First-principles data

Formula; Case; Functional; Remark; Result
amorphous Al2O3 with 7.2 OH per nm²; "reaction C6H5FN* + H* → FC6H4NH2 at a full inhibitor layer of FC6H4NH2 (bound by FC6H4NH2 + OH* → C6H5NF* + H2O; 3.6 per nm²), 1.11 nm² cell"; transition-state theory on HSE06-D3(BJ)//r2SCAN+rVV10; "r2SCAN+rVV10 missed its lab check on layers' densities and losses; one patch of a glass that a learned potential made; the loss may only thin the layer; the slab has a lower form"; "log10 of the net rate per site in s⁻¹ at 150 °C, ignoring competing reactions 2.6; log10 of the net rate per site in s⁻¹ at 250 °C, ignoring competing reactions 5.0; log10 of the net rate per site in s⁻¹ at 350 °C, ignoring competing reactions 6.3; log10 of the net rate per site in s⁻¹ at 450 °C, ignoring competing reactions 7.2"
methylated a-SiO2 slab modeling SiOCH, bearing 2.8 Si-CH3 groups and 1.4 OH groups per nm²; "reaction [C6H14Si]H* + RuO4 → [C6H14Si]ORuO2(OH)* at a full inhibitor layer of butyl(dimethylamino)dimethylsilane (bound by SiMe2(nBu)(NMe2) + H* → SiC6H15* + C2H7N; 0.7 per nm²), cell footprint 1.45 nm², gas pressure set to 10 Pa"; transition-state theory on HSE06-D3(BJ)//r2SCAN+rVV10; "not checked against measurements; its electronic state is in doubt; one patch of a glass that a learned potential made; the slab may have a lower form; with estimated vibrations"; "log10 of the net rate per site in s⁻¹ at 150 °C, ignoring competing reactions -4.4; log10 of the net rate per site in s⁻¹ at 250 °C, ignoring competing reactions -3.3; log10 of the net rate per site in s⁻¹ at 350 °C, ignoring competing reactions -2.6"
β-Si3N4(0001) with 6.0 OH and 6.0 NH per nm²; reaction O-H* + MoCp2H2 → O-MoH(C5H5)2* + H2 (MoCp2H2 = bis(cyclopentadienyl)dihydridomolybdenum), 1.50 nm² cell, gas at 10 Pa; transition-state theory on ωB97M-V//r2SCAN+rVV10; "r2SCAN+rVV10 missed its lab check on sticking probabilities; the slab has a lower form; with estimated vibrations"; "log10 of the net rate per site in s⁻¹ at 150 °C, ignoring competing reactions -11.4; log10 of the net rate per site in s⁻¹ at 250 °C, ignoring competing reactions -9.3; log10 of the net rate per site in s⁻¹ at 350 °C, ignoring competing reactions -7.8; log10 of the net rate per site in s⁻¹ at 450 °C, ignoring competing reactions -6.7"
bare W(110) surface; "reaction Hf(OtBu)4 → C16H35HfO4* + H* (by C-H scission; Hf(OtBu)4 = tetrakis(tert-butoxo)hafnium) at a full inhibitor layer of acetic acid (bound by AcOH → C2H3O2* + ½ H2; 7.4 per nm²), cell footprint 1.48 nm², gas pressure set to 10 Pa"; transition-state theory on optB88-vdW//r2SCAN+rVV10; "not checked against measurements; from a constrained structure, not a true saddle; the final products' energy is unknown; the inhibitors move aside, over an unknown barrier; with estimated vibrations"; "log10 of the net rate per site in s⁻¹ at 150 °C, ignoring competing reactions -59.9; log10 of the net rate per site in s⁻¹ at 250 °C, ignoring competing reactions -49.9; log10 of the net rate per site in s⁻¹ at 350 °C, ignoring competing reactions -43.0"
bare Ru(0001); "reaction RuCpEt(CO)2 → Ru(C5H5)Et(CO)* + CO* (RuCpEt(CO)2 = dicarbonyl(cyclopentadienyl)(ethyl)ruthenium) at a full inhibitor layer of acetylacetone (enol) (bound by Hacac → C5H7O2* + ½ H2; 2.5 per nm²), less one molecule per cell,, 1.57 nm² cell, gas at 10 Pa"; transition-state theory on r2SCAN+rVV10; "not checked against measurements; from a constrained structure, not a true saddle; the product can fall back, so it assumes a further step that takes 1 s; the top may be a constrained point on the way into the layer; with estimated vibrations"; "log10 of the net rate per site in s⁻¹ at 150 °C, ignoring competing reactions 2.9; log10 of the net rate per site in s⁻¹ at 250 °C, ignoring competing reactions 1.5; log10 of the net rate per site in s⁻¹ at 350 °C, ignoring competing reactions -0.8"
hydroxylated monoclinic HfO2(-111) surface with 2.3 terminal and 2.3 bridging OH groups per nm²; reaction HfCl4 → HfCl3* + Cl*, cell footprint 1.31 nm², gas pressure set to 10 Pa; transition-state theory on rev-vdW-DF2//r2SCAN+rVV10; "this method missed its lab check on sticking probabilities; a higher saddle may lie on the way; other bonds change too; the product can fall back, so it assumes a further step that takes 1 s"; "log10 of the net rate per site in s⁻¹ at 150 °C, ignoring competing reactions -1.8; log10 of the net rate per site in s⁻¹ at 250 °C, ignoring competing reactions -1.5; log10 of the net rate per site in s⁻¹ at 350 °C, ignoring competing reactions -1.3; log10 of the net rate per site in s⁻¹ at 450 °C, ignoring competing reactions -1.2"